| Compound | Space group | Case | Theory | Remark | Result |
|---|---|---|---|---|---|
| CaF2 | Fm-3m | Mo on Ca's site | r2SCAN | this charge state isn't settled | d<sub>NN</sub>(Mo–F) at q = +1 2.11 angstrom; magnitude of the Mo displacement from its lattice site for defect charge +1 0.00 angstrom; d<sub>NN</sub>(Mo–F) at q = 0 2.18 angstrom; magnitude of the Mo displacement from its lattice site for defect charge 0 0.00 angstrom; d<sub>NN</sub>(Mo–F) at q = -1 2.11 angstrom; magnitude of the Mo displacement from its lattice site for defect charge -1 1.01 angstrom |
| sphalerite-structure GaN:Sc (25 at.% of cations) | - | stress-free, Ga<sub>36</sub>Sc<sub>12</sub>N<sub>48</sub> SQS supercell, one configuration | r2SCAN+rVV10 | - | average Bader charge of Ga 1.63 e; average Bader charge of Sc 1.88 e; average Bader charge of N -1.69 e |
| gas-phase reaction RhF3 + NH3 → RhF2(NH2) + HF | - | - | transition-state theory on r2SCAN-D4//ωB97M-V | not checked against measurements; the saddle lies below the separated products; a ground state's spin is unsure; the reactants first form a complex; the barrier from the reactants' complex may be much higher | log10 of the pseudo-first-order rate constant in s⁻¹ at 100 Pa of co-reactant and 400 °C 6.7 |
| ferroelectric TaLiO<sub>3</sub> | R3c | Si-for-Ta substitution (SiTa) | HSE06 | - | d<sub>NN</sub>(Si–O) at q = +3 1.60 angstrom; magnitude of the Si displacement from its lattice site for defect charge +3 0.95 angstrom; d<sub>NN</sub>(Si–O) at q = -1 1.78 angstrom; magnitude of the Si displacement from its lattice site for defect charge -1 0.01 angstrom |
| [CoF(H<sub>2</sub>O)<sub>5</sub>]⁺ + F⁻ ⇌ [CoF<sub>2</sub>(H<sub>2</sub>O)<sub>4</sub>] + H<sub>2</sub>O in water | - | - | r2SCAN-D4/SMD//B3LYP-D4 with 12 explicit outer waters | the same calculation in ωB97M-V/SMD missed its lab check; the method's mean absolute error on like measurements is 1.9 log units | log10 of the stability constant at 25 °C -2.0 |
| [Sc(OH)<sub>3</sub>(H<sub>2</sub>O)<sub>3</sub>](aq) (distorted O<sub>h</sub>, singlet) → [Sc(OH)<sub>3</sub>(H<sub>2</sub>O)<sub>2</sub>](aq) (TBP, singlet) | - | stoichiometry completed with H₂O(l) | ωB97M-V/SMD//B3LYP-D4 with no outer waters | not checked against measurements | standard Gibbs free energy change at 25 °C 12.7 kJ mol⁻¹ |
| Si(100)-(2×1) with H-Si-Si-H surface dimers (one H per dimer atom) | - | reaction Si-H* + HfI4 → Si-I* + HfHI3, 1.18 nm² slab cell, gas phase at 10 Pa | transition-state theory on rev-vdW-DF2//r2SCAN+rVV10 | not checked against measurements | E<sub>a</sub>,des of the gaseous product at 250 °C (Arrhenius) 0.70 eV; base-10 logarithm of the product desorption rate constant in s⁻¹ at 250 °C 11.5 |
| undercoordinated Si atom with three O neighbours near the interface of 4H-SiC/SiO<sub>2</sub> on the polar faces of the 4H-SiC | - | 4.6 Å into the amorphous SiO2 from interface 1, the Si face, (0001), of 4H-SiC against SiO2, total charge 0, reaction: Si-H + H2O → Si-OH + H2 | r2SCAN | one path at one site in one model; not checked against measurements | initial-state energy relative to the isolated neutral passivated site and gas-phase H<sub>2</sub>O -0.28 eV; relative energy of the transition structure (zero: neutral passivated defect alone + gaseous H<sub>2</sub>O) 1.53 eV; energy of the final state with respect to the neutral passivated site alone and a free H<sub>2</sub>O molecule -1.04 eV |
| alpha-Al<sub>2</sub>O<sub>3</sub> | R-3c | interstitial Si atom (Si<sub>i</sub>) | DD-RSH-CAM | a lower state may be missing; a charge may not be stable; the host's gap may be too wide; this method missed its lab check | (4+/3+) defect level above the top of the valence band 5.54 eV; (4+/3+) defect level below the bottom of the conduction band 4.44 eV; (3+/2+) defect level above the top of the valence band 5.69 eV; (3+/2+) defect level below the bottom of the conduction band 4.29 eV |
| amorphous In-Ga-Zn oxide (In:Ga:Zn = 2:1:3) | - | Zn atom (bonded to 3 O; 3.24 Å from the defect) at interstitial H (charge +1; as a hydroxyl; nearest metals Ga at 2.4 Å, In at 2.6 Å, In at 2.7 Å, In at 2.8 Å and In at 3.1 Å) | r2SCAN | such values missed their lab check; a learned potential made the glass | C_Q(⁶⁷Zn) 54.5 MHz; EFG asymmetry parameter η 0.24 |
| a-InGaZnO (In:Ga:Zn = 2:2:1) | - | 13 non-hydroxyl O atoms (those within 4 Å of the defect) at interstitial H (charge +1; as a hydroxyl; nearest metals Ga at 2.4 Å, Ga at 2.4 Å, In at 2.9 Å, In at 3.1 Å and Ga at 3.1 Å) | r2SCAN | not checked against measurements; a learned potential made the glass; without the cell's charged background, about 0.2 eV higher per unit of positive charge | mean O 1s ΔBE (initial state, same atoms, defective minus defect-free) 0.16 eV |
| ethanethiol on the clean Ni(111) surface | - | coverage 1.20 per nm², reacted: split into C2H5S (on Ni) and H (on Ni), 1 S-H bond opened | rev-vdW-DF2 | the same calculation in r2SCAN+rVV10 missed its lab check; other products may be lower | E<sub>ads</sub> for reactive adsorption from the gas phase (negative if exothermic) -2.34 eV |
| the gas-phase reaction SiMe3(NMe2) + NH3 → SiMe2(NH2)(NMe2) + CH4 | - | - | ωB97M-V//PBE0-D3(BJ) | not checked against measurements; the barrier from the reactants' complex may be much higher | single-step enthalpy of the transition state relative to separated reactants at 298 K 207.8 kJ mol⁻¹; Δ‡G (one step, 298 K, 1 bar, from separated reactants) 256 kJ mol⁻¹; Δ‡G (one step, 500 K, 1 bar, from separated reactants) 289 kJ mol⁻¹; Δ‡G (one step, 700 K, 1 bar, from separated reactants) 321 kJ mol⁻¹ |
| amorphous SiO<sub>2</sub> surface with an OH density of 4.1 nm⁻² | - | tricarbonyl(trimethylenemethane)ruthenium adsorbed on a full inhibitor layer of pivalic acid (bound by tBuCOOH + OH* → C5H9O2* + H2O; 2.8 per nm²), less one molecule per cell,, 1.45 nm² slab cell, gas phase at 10 Pa | transition-state theory on optB88-vdW//r2SCAN+rVV10 | not checked against measurements; one patch of a glass that a learned potential made; the slab has a lower form; with estimated vibrations | common logarithm of the fraction of sites occupied by the intact molecule at equilibrium at 250 °C, disregarding reactions -5.2 |
| N<sub>2</sub>H<sub>4</sub> on the bare TiN(100) surface | - | molecular adsorption, coverage 0.86 nm⁻² | r2SCAN+rVV10 | the program warned about an electronic state | shortest bond from adsorbate N to surface Ti 2.43 angstrom; largest change in N–N bond distance upon adsorption 0.013 angstrom; largest N-H bond length change upon adsorption 0.007 angstrom |
| cubic Cu | Fm-3m | suspended (100)-oriented film, 0.72 nm in thickness,, 4 monolayers | RPBE on rescaled r2SCAN geometries | not checked against measurements | E − E<sub>bulk</sub> per atom at 0 K 0.260 eV per atom; excess energy per unit nominal surface area at 0 K 1.23 J/m2 |
| monoclinic ZrHfO<sub>4</sub> | Pc | C-F pair (CO–FO), polar orthorhombic phase, Hf and Zr in alternate (001) planes, charge +1, on the O site with 2 Zr at 2.04 to 2.16 Å and 1 Hf at 2.13 Å and the O site with 2 Hf at 2.04 to 2.13 Å and 1 Zr at 2.17 Å | r2SCAN | - | Bader atomic charge at a single Zr site (distance to defect centre: 1.8 Å) 2.51 e; Bader atomic charge at a single O site (distance to defect centre: 1.9 Å) -1.16 e; Bader atomic charge at a single Zr site (distance to defect centre: 2.5 Å) 2.54 e; O Bader charge (mean of 2 atoms, 2.6 Å from defect centre) -1.33 e; Bader atomic charge at a single Hf site (distance to defect centre: 2.7 Å) 2.66 e; Bader atomic charge at a single Hf site (distance to defect centre: 2.9 Å) 2.67 e |
| ligand exchange between [AsO<sub>2</sub>(OH)<sub>2</sub>]⁻ and C<sub>4</sub>H<sub>6</sub>O<sub>6</sub> yielding [As(C<sub>4</sub>H<sub>3</sub>O<sub>6</sub>)(OH)<sub>3</sub>]⁻ and H<sub>2</sub>O in aqueous solution | - | ligand, in any protonation state: L-tartrate | ωB97M-V/C-PCM//B3LYP-D4 with no outer waters | not checked against measurements, and ωB97M-V/SMD's mean absolute error on binding constants is 8.1 log units | log10(K<sub>eq</sub>) at T = 25 °C 8.8 |
| amorphous In-Zn oxide (In:Zn = 5:1) | - | O atom (bonded to 3 In; to 4 In without the defect; 3.23 Å from the defect) at interstitial H (charge +1; as a hydroxyl; nearest metals Zn at 2.2 Å, In at 2.5 Å, In at 2.5 Å, Zn at 2.7 Å and In at 2.8 Å) | HSE06 on r2SCAN geometries | such values missed their lab check; a learned potential made the glass | ¹⁷O C_Q 5.49 MHz |
| gas-phase reaction Mo(NMe2)4 + HF → MoF(NMe2)3 + HNMe2 | - | - | PBE0-D3(BJ) | not checked against measurements | enthalpy change of the reaction at 298 K -41.4 kJ mol⁻¹; ΔS<sub>rxn</sub> at 298 K and 1 bar 44 J/(mol K) |
| scandium-doped bulk GaN in the graphite-like hexagonal phase (sheets held planar, 50% doping on a cation basis, dopants filling neighboring sheets one by one) | - | no external stress, supercell composition Ga<sub>24</sub>Sc<sub>24</sub>N<sub>48</sub> | HSE06 on r2SCAN+rVV10 geometries | not checked against measurements | energy referenced to the wurtzite polymorph 97.9 meV per formula unit |
| one extra H2O molecule (intact or dissociated into two OH groups) in amorphous In-Ga-Zn-O (In:Ga:Zn = 2:1:2) | - | at a site beside a void where it rests at charge 0 as two hydroxyls, with O bonded to Zn at 1.90 Å, In at 2.18 Å, and O bonded to Zn at 2.06 Å, Zn at 2.16 Å, Zn at 2.22 Å | HSE06 | a learned potential made the glass; not checked against measurements, and a related check on crystals missed; one site in one model; includes a lasting rearrangement of the glass | E<sub>2OH</sub> − E<sub>molecule</sub> -0.19 eV |
| amorphous Si<sub>3</sub>N<sub>4</sub> with 4.3×10¹⁴ cm⁻² NH<sub>2</sub> and 4.3×10¹⁴ cm⁻² NH | - | reaction N-H* + Hf(MeCp)2Me2 → N-Hf(MeCp)2Me* + CH4 (Hf(MeCp)2Me2 = dimethylbis(methylcyclopentadienyl)hafnium), 2.33 nm² slab cell, gas phase at 10 Pa | transition-state theory on HSE06-D3(BJ)//r2SCAN+rVV10 | r2SCAN+rVV10 missed its lab check on sticking probabilities; its edge-sharing tetrahedra may be unusually reactive; one patch of a glass that a learned potential made; the slab has a lower form | log10(r<sub>net</sub> / s⁻¹) per site at 150 °C, competing reactions neglected -3.3; log10(r<sub>net</sub> / s⁻¹) per site at 250 °C, competing reactions neglected -3.3; log10(r<sub>net</sub> / s⁻¹) per site at 350 °C, competing reactions neglected -3.3; log10(r<sub>net</sub> / s⁻¹) per site at 450 °C, competing reactions neglected -3.2 |
| NiSi(010) (Pnma, b < a and b < c) with 3.5 Br atoms per nm² adsorbed on the clean surface | - | removal of one surface atom as NiBr2(g), 1.13 nm² surface cell | rev-vdW-DF2//r2SCAN+rVV10 | not checked against measurements; a rebuilt layer, which a real surface needn't reach; an upper bound; the starting surface has a lower form | energy cost of removal at the easiest site found, with any ligands abstracted from the surface 4.68 eV |
| formation of neutral [Y(OH)<sub>3</sub>(H<sub>2</sub>O)<sub>4</sub>] and H⁺ from the [Y(OH)<sub>2</sub>(H<sub>2</sub>O)<sub>5</sub>]⁺ cation in water | - | - | r2SCAN-D4/SMD//B3LYP-D4 with no outer waters and a literature proton hydration energy | the same calculation in ωB97M-V/SMD missed its lab check; the method's mean absolute error on like measurements is 4.0 log units | pKa (25 °C) 12.7 |
| Nb | Im-3m | r2SCAN structure | HSE06 | - | areal ballistic conductance for transport normal to the (001) plane 1.90 ×10¹⁵ S/m²; areal ballistic conductance for transport normal to the (110) plane 1.83 ×10¹⁵ S/m²; areal ballistic conductance for transport normal to the (111) plane 1.84 ×10¹⁵ S/m² |
| the gas-phase dissociative ionization e⁻ + i-C4H10 → iPr⁺ + CH3 + 2 e⁻ | - | parent molecule: isobutane | B2GP-PLYP-D3(BJ)//ωB97X-D3(BJ) | this method's mean absolute error is over its lab check's limit | thermochemical onset at 0 K 10.91 eV |
| (001)-oriented polar orthorhombic Hf<sub>0.5</sub>Zr<sub>0.5</sub>O<sub>2</sub> (space group Pca2_1) between short-circuited (110)-oriented tungsten electrodes | - | 8-cation-layer ordered-alloy film, bcc-W electrodes strained to the film lattice, monodomain, sharp interfaces, P relative to cubic fluorite, topmost cation layer fully substituted with Al, 1/2 O vacancies at the top interface per cation in that layer, P pointing toward the top electrode | PBEsol on r2SCAN+rVV10 geometries | not checked against measurements | out-of-plane electric field E<sub>film</sub> (negative if opposed to the polarization P) -0.6 MV/cm |
| bare CoSi2(111), ending in a Si-Co-Si trilayer | - | O atom (in C3H5O; bonded to C, and to Si of the surface) of reacted EtCOOH (split into C3H5O (on Co and Si) and OH (on Si)), coverage 0.91 per nm² | PBEsol ΔSCF on r2SCAN+rVV10 geometries | its lab check passed, but had no case like this; other products may be lower | binding energy E<sub>b</sub> of the oxygen 1s level with respect to the Fermi energy after calibration to one experimental line 531.82 eV |
| zinc-blende InP | F-43m | vacancy of P, in its lowest form at each charge | r2SCAN | one charge would lose its carrier to a band | (3+/+) defect level above the top of the valence band -0.05 eV; pressure derivative of the (+3/+1) level position above the valence-band maximum -116 meV/GPa; d[E<sub>C</sub> − ε(+3/+1)]/dP 202 meV/GPa |
| adsorbed SiH<sub>3</sub>F on Si-terminated Mo<sub>5</sub>Si<sub>3</sub>(110) | - | - | r2SCAN+rVV10//rev-vdW-DF2 | the same calculation in rev-vdW-DF2 missed its lab check on binding energies | harmonic Gibbs free energy of adsorption at 10 Pa and 200 °C -0.21 eV; harmonic Gibbs free energy of adsorption at 10 Pa and 300 °C 0.04 eV; harmonic Gibbs free energy of adsorption at 10 Pa and 400 °C 0.28 eV |
| aqueous conversion of [Cu(C3H6NO2)(H2O)4]⁺ (octahedral, doublet, ligand bound by 1 amine N and 1 carboxyl O) to [Cu(C3H6NO2)(H2O)3]⁺ (square pyramidal, doublet, ligand bound by 1 amine N and 1 carboxyl O) | - | balanced by liquid water; ligand, in any protonation state: β-alaninate | LC-ωPBE-D3(BJ)/SMD//B3LYP-D4 with no outer waters | not checked against measurements | standard Gibbs free energy change at 25 °C -5.3 kJ mol⁻¹ |